First-principles data

Compound  Symmetry  Case  Method  Remark  Result
In3AlAs4  P-43m  Pt on In's site, an ordered alloy  r2SCAN+rVV10  this charge state isn't settled  platinum Bader net charge at a total defect charge of +1 -0.32 e; platinum Bader net charge at a total defect charge of -1 -0.38 e
WO3  P2_1/c, No. 14  Pt_i  r2SCAN  -  platinum Bader net charge at a total defect charge of +6 1.87 e; platinum Bader net charge at a total defect charge of +5 1.76 e; platinum Bader net charge at a total defect charge of +4 1.62 e; platinum Bader net charge at a total defect charge of +2 0.92 e